Computed values

formula	symmetry	theory	volume per atom [Å^3/atom]
Ba3Au4Ga4	Immm, #71	r2SCAN meta-GGA	25.8
BaCaNi2H6	Fm-3m, #225	DFT (PBEsol)	9.7
Nd4NiSi3O13	P63, #173	r2SCAN meta-GGA	12.6
Hf4Al4C5	P-6m2	r2SCAN meta-GGA	13.2